DFT results

Formula, Case, Theory, Remark, Maximum long-time d-shell magnetic moment in the paramagnetic phase [μB], max. instantaneous d moment [μB]
CrPd3Cu3, "film, in (0001) orientation,, ca. 11 Å thick, in the ordered crystal's own setting", PBEsol+DMFT, not the ground state, 4.417, 4.489